Computed values

Ba2 H2 Se1 (space group No. 69)
functional: DD-r²SCANH
calculated E_gap: 3.7 eV

Ca3 Cu1 Mn1 O5 (space group No. 44)
functional: AM05
calculated E_gap: 0.0 eV